Simulation summary

Formula & Space group & Theory & Bulk modulus B [GPa] \\
\hline
Tl₂BaS₂Se₂ & Cccm & PBEsol & 29 \\
AuCs₂P & Cmcm & PBEsol & 19 \\
Rh2In2Sn & P-3m1 & HSEsol & 150 \\
GaAg₂YS₄ & I4̄ & HSE12s & 56 \\